{"compound": "magnesium azide", "space_group": "No. 70", "method": "r2SCAN", "remark": "doubtful: the result may have an error that comes from the set-up or the analysis", "bulk modulus [GPa]": 15}
{"compound": "YB2C", "space_group": "No. 55", "system": "S-for-B substitution (next to 1 B and 2 C), 1/16 substitution", "method": "r2SCAN+SOC", "remark": "doubtful: it includes the strain energy of another functional's geometry", "substitution energy [eV]": 2.63}
{"compound": "CaPtAuAl2", "space_group": "No. 129", "method": "r2SCAN", "formation energy [eV per atom]": -0.90}
{"compound": "VPdTe4", "space_group": "No. 8", "system": "two-dimensional (2D) nanosheet, number of layers: 2", "method": "rVV10", "remark": "doubtful", "work function [eV]": 4.79}
{"compound": "RbCdBiBr5Cl", "space_group": "No. 1", "method": "HSE06", "volume [Å³ per atom]": 38.7}
{"compound": "Sc2S3", "space_group": "R-3c", "system": "(10-10) surface, 3.7 Å film", "method": "PBEsol", "electron affinity [eV]": 4.04}
{"compound": "Ca3TeC3", "space_group": "P-6m2", "method": "HSE06", "onset of strong absorption (10 per μm) [eV]": 2.726, "reflectance at 589 nm [%]": 21.16, "refractive index at 589 nm": 2.704, "extinction coefficient at 589 nm": 0.000, "refractive index at 193 nm": 2.301, "extinction coefficient at 193 nm": 1.401}
{"compound": "NiAuSnSb", "space_group": "No. 156", "method": "r2SCAN", "lattice constant a [Å]": 4.139, "lattice constant c [Å]": 5.365, "density [g/cm³]": 10.35, "mean distance to the nearest neighbour [Å]": 2.641, "shortest distance between two atoms [Å]": 2.616}